Computed values

- hydroxylated (101) surface of α-cristobalite SiO$_{2}$, 4.9 OH nm⁻², all single silanols, reaction O-SiMe3* + OH → O-SiMe2(OH)* + Me (ligand's substitution by a radical; following O-H* + SiMe3(NMe2) → O-SiMe3* + HNMe2; the grafted Si is bonded to one O of the surface), A = 1.63 nm² per surface cell: transition-state theory on RPBE//r2SCAN+rVV10 (remark: not checked against measurements; a barrierless path may exist; other bonds change too) log10 of the rate in s⁻¹ per unoccupied site for gas-phase reactant at 1 Torr crossing the barrier at 100 °C -2.4, log10 of the rate in s⁻¹ per unoccupied site for gas-phase reactant at 1 Torr crossing the barrier at 200 °C -1.3, log10 of the rate in s⁻¹ per unoccupied site for gas-phase reactant at 1 Torr crossing the barrier at 300 °C -0.6, log10 of the rate in s⁻¹ per unoccupied site for gas-phase reactant at 1 Torr crossing the barrier at 400 °C -0.1
- OH/H-terminated Si$_{0.5}$Ge$_{0.5}$(100) (OH on Si and H on Ge in each dimer, alternating sides of the row), etch step (*Ge)(*GeH)(*Si)Si(OH) + HCl(g) → (*Ge)(*GeH)(*Si)SiCl + H2O(g) (HCl replacing OH), reactant geometry at Si: r(Si–O) = 1.66, r(Si–Si) = 2.36, r(Si–Ge) = 2.40 and 2.47 Å, scissile bond 1.66 Å, A$_{cell}$ = 1.22 nm²: transition-state theory on r2SCAN+rVV10 (remark: this method missed its lab check on barriers; one random arrangement of the alloy) log10 of the forward rate per vacant site (s⁻¹) from the gas at a reactant partial pressure of 1 Torr and 25 °C -5.4, log10 of the forward rate per vacant site (s⁻¹) from the gas at a reactant partial pressure of 1 Torr and 250 °C -2.2, log10 of the forward rate per vacant site (s⁻¹) from the gas at a reactant partial pressure of 1 Torr and 600 °C -0.5, log10 of the rate constant in s⁻¹ for reaction from the adsorbed state at 25 °C -2.9, log10 of the rate constant in s⁻¹ for reaction from the adsorbed state at 250 °C 3.6, log10 of the rate constant in s⁻¹ for reaction from the adsorbed state at 600 °C 6.9
- Si(110) with each top-layer Si atom bearing one H, reaction Si-H* + HfCl4 → Si-HfCl3* + HCl (ligand exchange on a hydrogen-ended surface), A = 1.25 nm² per surface cell: transition-state theory on RPBE//r2SCAN+rVV10 (remark: not checked against measurements) log10 of the rate in s⁻¹ per unoccupied site for gas-phase reactant at 1 Torr crossing the barrier at 100 °C -34.7, log10 of the rate in s⁻¹ per unoccupied site for gas-phase reactant at 1 Torr crossing the barrier at 200 °C -27.0, log10 of the rate in s⁻¹ per unoccupied site for gas-phase reactant at 1 Torr crossing the barrier at 300 °C -21.9, log10 of the rate in s⁻¹ per unoccupied site for gas-phase reactant at 1 Torr crossing the barrier at 400 °C -18.3
- bare cubic TaN(100), distorted, etch step *NH + HCl(g) → Cl (on 1 Ta) + *NH-H (HCl splitting its H-Cl bond; once the site has reacted with 1 HCl), 1.54 nm² cell: transition-state theory on rev-vdW-DF2//r2SCAN+rVV10 (remark: not checked against measurements; a barrierless path may exist; its electronic state is in doubt; the ideal slab's distortion is peculiar to this cell) base-10 logarithm of the forward rate per unoccupied site in s⁻¹, from the gas at 1 Torr, 25 °C 3.1, base-10 logarithm of the forward rate per unoccupied site in s⁻¹, from the gas at 1 Torr, 250 °C 3.0, base-10 logarithm of the forward rate per unoccupied site in s⁻¹, from the gas at 1 Torr, 600 °C 3.0, log10 of the rate constant (s⁻¹) from the adsorbed state at 25 °C 8.2, log10 of the rate constant (s⁻¹) from the adsorbed state at 250 °C 9.7, log10 of the rate constant (s⁻¹) from the adsorbed state at 600 °C 10.5
- fully strained Si$_{0.75}$Ge$_{0.25}$(001)-(2×1) on the Si lattice, H-covered, in-plane strain −1.0%, reaction SiH4(g) + H* → SiH3* + H2(g) (exchange with a surface group; the molecule's Si atom gives one of its own H atoms to the leaving group, and takes the surface's) at a surface Si atom, A = 2.36 nm² per surface cell: transition-state theory on ωB97M-V//r2SCAN+rVV10 with a CCSD(T) cluster correction (remark: not checked against measurements; one random arrangement of the alloy) log10 of the rate in s⁻¹ per unoccupied site for gas-phase reactant at 1 Torr crossing the barrier at 400 °C -12.5, log10 of the rate in s⁻¹ per unoccupied site for gas-phase reactant at 1 Torr crossing the barrier at 600 °C -8.4, log10 of the rate in s⁻¹ per unoccupied site for gas-phase reactant at 1 Torr crossing the barrier at 800 °C -5.9, log10 of the rate in s⁻¹ per unoccupied site for gas-phase reactant at 1 Torr crossing the barrier at 1000 °C -4.0, log10 of the rate constant in s⁻¹ from the adsorbed state at 400 °C -5.4
- adsorbate-free Ti(0001), etch step CHF3(g) → CHF (on 3 Ti) + 2 F (each on 3 Ti) (CHF3 breaking its C-F bond), surface area of 1.19 nm² per cell: transition-state theory on r2SCAN+rVV10 (remark: not checked against measurements; r2SCAN+rVV10's magnetism here may be an artefact) base-10 logarithm of the forward rate per unoccupied site in s⁻¹, from the gas at 1 Torr, 25 °C -4.9, base-10 logarithm of the forward rate per unoccupied site in s⁻¹, from the gas at 1 Torr, 250 °C -1.6, base-10 logarithm of the forward rate per unoccupied site in s⁻¹, from the gas at 1 Torr, 600 °C 0.4, log10 of the rate constant (s⁻¹) from the adsorbed state at 25 °C 2.6, log10 of the rate constant (s⁻¹) from the adsorbed state at 250 °C 6.8
- H/Ge(110) at a coverage of one H on every top-layer Ge atom, etch step (*Ge)(*GeH)2GeF + HF(g) → (*Ge)(*GeH)GeF2 + *GeH2 (HF breaking the Ge-Ge chain bond), simulation cell of 1.36 nm²: transition-state theory on r2SCAN+rVV10 (remark: this method missed its lab check on barriers) log10 of the forward rate per vacant site (s⁻¹) from the gas at a reactant partial pressure of 1 Torr and 25 °C -21.4, log10 of the forward rate per vacant site (s⁻¹) from the gas at a reactant partial pressure of 1 Torr and 250 °C -10.9, log10 of the forward rate per vacant site (s⁻¹) from the gas at a reactant partial pressure of 1 Torr and 600 °C -5.2, log10 of the rate constant in s⁻¹ for reaction from the adsorbed state at 25 °C -19.2, log10 of the rate constant in s⁻¹ for reaction from the adsorbed state at 250 °C -5.8, log10 of the rate constant in s⁻¹ for reaction from the adsorbed state at 600 °C 1.4
- AlN(10-10), outermost Al atoms each bonded to one NH$_{2}$, outermost N atoms each bonded to one H, reaction N-AlCl2* + NH3 → N-AlCl(NH2)* + HCl (co-reactant's ligand exchange; following N-H* + AlCl3 → N-AlCl2* + HCl; the grafted Al is bonded to one N and two NH2 of the surface), A = 0.93 nm² per surface cell: transition-state theory on r2SCAN+rVV10 (remark: this method missed its lab check on barriers; a higher saddle may lie on the way; the products lie above the transition state) log10 of the rate in s⁻¹ per unoccupied site for gas-phase reactant at 1 Torr crossing the barrier at 100 °C -4.4, log10 of the rate in s⁻¹ per unoccupied site for gas-phase reactant at 1 Torr crossing the barrier at 200 °C -3.1, log10 of the rate in s⁻¹ per unoccupied site for gas-phase reactant at 1 Torr crossing the barrier at 300 °C -2.3, log10 of the rate in s⁻¹ per unoccupied site for gas-phase reactant at 1 Torr crossing the barrier at 400 °C -1.7, log10 of the rate constant in s⁻¹ from the adsorbed state at 100 °C -0.1, log10 of the rate constant in s⁻¹ from the adsorbed state at 200 °C 2.4